Simulation summary

* MoP(10-11) deposited on SrS(100): r2SCAN+rVV10 minimum interfacial distance 2.63 Å, interface dipole potential step ΔV 2.05 eV
* Bi2TeO5(100) covered by NaMgF3(010): r2SCAN+rVV10 with HSE06 band edges valence-band offset (NaMgF3 minus Bi2TeO5) -3.11 eV, conduction-band offset (NaMgF3 minus Bi2TeO5) 3.41 eV